First-principles data

| Formula | Symmetry | System | Functional | Remark | Theoretical band gap [eV] | measured |
|---|---|---|---|---|---|---|
| Fr2TlInCl6 | Fm-3m | - | PBEsol+D3(BJ)-ATM+SOC | - | 1.99 | - |
| WAlSe$_{2}$S$_{2}$ | Cmmm | - | HISS | - | 0.00 | - |
| TaNb$_{5}$As$_{2}$P$_{4}$ | Imm2 | (001) biaxial strain, ε = -3% | r2SCAN+SOC | - | 0.00 | - |
| ordered HgSe$_{0.75}$S$_{0.25}$ | Amm2 | pressure: 4 GPa | SG4 | - | 0.00 | - |
| Ni$_{2}$AuIn$_{3}$ | Cmmm | - | HISS | - | 0.00 | - |
| Hf2ZrRh | P4/mmm | +1.6% uniaxial strain along [110] | HSEsol+SOC | - | 0.00 | - |
| BiSbOS2 | P4/nmm | -1.5% biaxial strain in the (001) plane | TASK | - | 0.51 | - |
| Sr$_{3}$Al$_{2}$As$_{4}$ | C2/c | - | MS-B86bl | - | 1.45 | - |
| NiB | C2/m | - | DFT-HSE06 | - | 0.00 | NiB (Cmcm): band gap 0 eV (metallic, no gap) |
| Ag4SrP2 | R-3m | - | HISS | doubtful | 0.21 | - |
| InWN$_{3}$ | R3c | constrained to the YWN$_{3}$ lattice | MVS | - | 1.94 | - |
| BaAg4As2 | R-3m | - | AM05 | - | 0.00 | - |
| NbPt$_{3}$ | Pm-3m | (001) biaxial strain, ε = +0.5% | r2SCAN+SOC | - | 0.00 | - |
| Nb2NiAl3 | P63/mmc | - | DFT-HSE06 | - | 0.00 | - |
| CaIrP | P-6m2 | - | DFT-HSE06 | - | 0.00 | - |
| Sr$_{2}$Pt$_{2}$Cd | Immm | - | DFT-HSE06 | - | 0.00 | - |
| Sc$_{2}$InGaN$_{4}$ | P3m1 | under uniaxial strain of +1.6% in the [0001] direction, other dimensions fixed | DFT-HSE06 | - | 2.38 | - |
| TiAg$_{5}$ | P4/mmm | constrained to the ZrAg$_{5}$ lattice | DFT-HSE06 | - | 0.00 | - |
| AgCu2Sn | I-4m2 | on the lattice of AgCu2Al | DFT-HSE06 | - | 0.00 | - |
| MgCdZn$_{2}$S$_{4}$ | P-42m | (001) biaxial strain, ε = -2% | DFT-HSE06 | - | 3.15 | - |
| Cd$_{3}$Hg$_{3}$S$_{2}$Se$_{4}$ | P1 | - | optB88-vdW | - | 0.00 | - |
| RbNaZnS$_{2}$ | C2/c | [010]–[100] shear strain: +5.4% | RS-DDH+SOC | - | 4.17 | - |
| ordered Si$_{0.5}$Ge$_{0.5}$ | P4$_{3}$22 | -1.2% uniaxial deformation along [001] | DFT (LDA) | - | 0.20 | Si0.5Ge0.5 (alloy, amorphous): optical gap 1.45 eV (film, hydrogenated a-Si,Ge:H, about 50 at.% Ge, glow discharge, Tauc plot) |
| CdPtH6 | R-3 | - | DFT-HSE06 | - | 1.73 | - |